{"compound": "Pb4CdS5", "space_group": "I4/mmm, No. 139", "system": "using the CdPb4Se5 cell parameters", "method": "DFT (PBEsol)", "effective mass of electrons [m₀]": 0.27}
{"compound": "Zn6HgSe7", "space_group": "R3m, No. 160", "method": "mTASK", "effective mass of electrons [m₀]": 0.17}
{"compound": "HfNiLa2O6", "space_group": "R-3, No. 148", "method": "DFT (r2SCAN)", "remark": "not the ground state; doubtful", "effective mass of electrons [m₀]": 1.50}
{"compound": "orthorhombic Ta3N5", "method": "DFT (PBEsol)", "effective mass of electrons [m₀]": 0.38}
{"compound": "GeAs2O7", "space_group": "P6_3/m, No. 176", "system": "using the SiAs2O7 cell parameters", "method": "DFT (r2SCAN)", "effective mass of electrons [m₀]": 0.45}
{"compound": "W2MoS4Te2", "space_group": "Cm", "system": "+2% uniaxial strain along [010]", "method": "r2SCAN+D3(BJ)", "remark": "doubtful", "effective mass of electrons [m₀]": 0.72}
{"compound": "Ga2CdZnCu2S6", "space_group": "P1, No. 1", "system": "biaxial ε∥ = +1.2%, (001) plane", "method": "DFT (r2SCAN)", "effective mass of electrons [m₀]": 0.16}
{"compound": "ScSF", "space_group": "Pmmn, No. 59", "method": "TASK", "remark": "doubtful", "effective mass of electrons [m₀]": 1.51}